Simulation summary

| compound | system | method | remark | energy of the initial state relative to the neutral dangling bond alone, H2 in the gas and an electron at the conduction edge of Ge [eV] | energy of the transition state relative to the neutral dangling bond alone, H2 in the gas and an electron at the conduction edge of Ge [eV] |
|---|---|---|---|---|---|
| threefold-coordinated Ge atom with one dangling bond and three Ge neighbours, near the interface between GeO2 and Ge(001) | 1.5 Å into the Ge from interface 2, total charge -1, reaction: Ge-H + H in a bond of the channel → bare Ge + H2 | HSE06 | one path at one site in one model; the bonds that change differ from those named; may include a change elsewhere in the stack; not checked against measurements | -0.10 | 1.24 |